- ScTe (No. 164): r2SCAN+rVV10 bulk modulus 70 GPa
- SbAsO3 (Cc): r2SCAN+rVV10 bulk modulus 17 GPa
- HfSb₂ (No. 140): r2SCAN+rVV10 bulk modulus 99 GPa
- Pd₃Se₆S₂ (No. 148): r2SCAN+rVV10 bulk modulus 68 GPa
- Zn3V2O8 (P21/c): r2SCAN+U bulk modulus 67 GPa [measured: Zn3V2O8 (Cmce): bulk modulus = 120 GPa (298 K, X-ray diffraction)]
- ThTaMoO₆ (No. 14): r2SCAN+U+rVV10 bulk modulus 193 GPa
- MnCo₂Sn₃ (No. 65): DFT-r2SCAN bulk modulus 99 GPa
- Ba₂₄Rh(BO₃)₈P₇ (No. 164): DFT-r2SCAN bulk modulus 49 GPa
- ZrVZn4 (P4/mmm): DFT-r2SCAN bulk modulus 102 GPa
- Zn2Ga7As9 (Imm2): DFT-r2SCAN bulk modulus 70 GPa
- CaIr₂Al₂ (No. 139): DFT-r2SCAN bulk modulus 131 GPa
- NaCdInI2Br2 (Pnma): DFT-r2SCAN bulk modulus 10 GPa
- Ti2CN (P4/mmm): DFT-r2SCAN bulk modulus 282 GPa
- NaCr₂O₄ (No. 227): DFT-r2SCAN bulk modulus 153 GPa
- Ti3O4 (P1): r2SCAN+U bulk modulus 142 GPa
- SrCa₃Ni₁₃ (No. 160): DFT-r2SCAN bulk modulus 86 GPa